Computed values

| Crystal | System | Method | Conduction band minimum below the vacuum level [eV] |
|---|---|---|---|
| 2H-aluminium phosphide(11-20) | film 9.7 angstroms in thickness | HSE06@PBE | 3.65 |